Simulation summary

AuBHg2Se4 (#82) was studied in HSE, where its ΔEf equals -0.14 eV per atom.

Within PBEsol on HSE06 bands + SOC, AlBAs2 (R3m) (-3% uniaxial strain along [1-100]) is found to have an electron mobility averaged over all directions at 300 K of 655.6 cm²/(V s) and a mean electron mobility transverse to the applied stress at 300 K of 731.1 cm²/(V s).

Ga2BN2As (Imm2) was studied in HSE, where its calculated band gap Eg equals 1.57 eV.

AuBa2P2Pd (#187) (under an applied pressure of 2 GPa) was studied in MACE-MPA-0 (machine-learned potential) (remark: without LO-TO splitting), where its ω_max(Γ) equals 234 cm^-1.